Calculated properties

| Formula | System | Functional | Remark | Anion switching displacement relative to the cations (mean) [angstrom] | Effective anion charge averaged over the switching path [e] |
|---|---|---|---|---|---|
| w-ZnO with Na at 4.17% of the metal sites and charge-balancing vacancies at 2.08% of the O sites | stress-free, one quasi-random Zn46Na2O47 cell, uniform polarization reversal through the layered hexagonal structure | r2SCAN+rVV10 | - | 1.231 | -2.00 |
| polar Pca2₁ Hf0.75Zr0.25O2 containing Ga on 6.25% of cation sites together with compensating O-site vacancies on 1.56% of O sites | stress-free, one quasi-random Hf23Zr7Ga2O63 cell, uniform polarization reversal through the tetragonal structure | r2SCAN+rVV10 | the tetragonal structure is distorted | 0.491 | -1.95 |
| polar orthorhombic (Pca21) Hf0.5Zr0.5O2 | (101) film at +1% biaxial strain, one quasi-random Hf16Zr16O64 cell, uniform polarization reversal with oxygen crossing the cation planes, through Pbcm | r2SCAN+rVV10 | - | 0.710 | -2.04 |
| polar Pca2₁ ZrO2 containing Nd on 6.25% of cation sites together with compensating O-site vacancies on 1.56% of O sites | (001) film at -2% biaxial strain, one quasi-random Zr30Nd2O63 cell, uniform polarization reversal with oxygen crossing the cation planes, through Pbcm | r2SCAN+rVV10 | - | 0.694 | -1.97 |
| Ba/W co-substituted Pca2₁ Hf0.5Zr0.5O2 (Ba on 3.12% of cation sites, W on 3.12% of cation sites) | stress-free, one quasi-random Hf15Zr15BaWO64 cell, uniform polarization reversal with the polar and spacer layers swapping roles | r2SCAN+rVV10 | - | 0.570 | -1.95 |
| Mg/Ta co-substituted Pca2₁ ZrO2 (Mg on 3.12% of cation sites, Ta on 6.25% of cation sites) | stress-free, one quasi-random Zr29Ta2MgO64 cell, uniform polarization reversal with the polar and spacer layers swapping roles | r2SCAN+rVV10 | - | 0.565 | -1.98 |
| Li/Si co-substituted wurtzite GaN with cation-site fractions of 8.33% Li and 16.7% Si | stress-free, one quasi-random Ga36Si8Li4N48 cell, uniform polarization reversal through the layered hexagonal structure | r2SCAN+rVV10 | - | 1.265 | -2.99 |
| wurtzite-type AlN containing Si at 6.25% of cation sites and charge-balancing cation vacancies at 2.08% of cation sites | (0001) film at +2% biaxial strain, one quasi-random Al44Si3N48 cell, uniform polarization reversal through the layered hexagonal structure | r2SCAN+rVV10 | - | 1.112 | -3.03 |
| Zn/Mo co-substituted Pca2₁ ZrO2 (Zn on 6.25% of cation sites, Mo on 6.25% of cation sites) | stress-free, one quasi-random Zr28Zn2Mo2O64 cell, uniform polarization reversal with the polar and spacer layers swapping roles | r2SCAN+rVV10 | - | 0.490 | -1.98 |
| anion-substituted WZ Al0.75Sc0.25N ([As] = 8.33% of anions) | stress-free, one quasi-random Al36Sc12N44As4 cell, uniform polarization reversal through the layered hexagonal structure | r2SCAN+rVV10 | - | 1.039 | -2.98 |